Within DFT-PBEsol, L12 CoPt3 is found to have an electron phonon coupling lambda (carriers by spin, minority) of 0.40 and a transport electron phonon coupling (carriers by spin, minority) of 0.47.